Within r²SCAN, In on Ti's site in RuTi (space group Pm-3m) is found to have a net Bader charge of indium of 0.34 e, an atomic magnetic moment of indium of 0 μ_B, a relaxation volume ΔV_rel of 4.0 Å³, a nearest In–Ru separation of 2.72 Å and a nearest In–Ti separation of 3.05 Å.
Vacancy-mediated indium diffusion in trigonal Ta₂N (space group P-31m, No. 162) (on the Ta sublattice, in a pair with one Ta vacancy) was studied in r²SCAN, where its net Bader charge of the In atom in the transition state equals 0.43 e, its μ(In) at the transition state equals 0 μ_B, its saddle-point relaxation volume equals 3.4 Å³, its shortest In-N interatomic distance at the saddle point equals 2.30 Å and its shortest In-Ta interatomic distance at the saddle point equals 2.88 Å.